1. La2EuO2 [I4/mmm, tetragonal]: r2SCAN, harmonic minimum optical phonon frequency at q = 0 (r2SCAN, imaginary given as negative) 41 cm-1, r2SCAN wavenumber of the highest optical mode at Γ excluding the non-analytical term 403 cm-1, lowest phonon frequency at cell-doubling wave vectors from r2SCAN (negative values denote imaginary modes) 24 cm-1, maximum phonon frequency (r2SCAN) 490 cm-1
2. Ba7Ca8SnO16 [Pmn21, orthorhombic]: r2SCAN, harmonic minimum optical phonon frequency at q = 0 (r2SCAN, imaginary given as negative) 31 cm-1, r2SCAN wavenumber of the highest optical mode at Γ excluding the non-analytical term 557 cm-1, lowest phonon frequency at cell-doubling wave vectors from r2SCAN (negative values denote imaginary modes) 15 cm-1, frequency of the most unstable phonon mode from r2SCAN (negative, or 0 if all modes are stable) 0 cm-1, maximum phonon frequency (r2SCAN) 562 cm-1, average phonon frequency (r2SCAN) 240 cm-1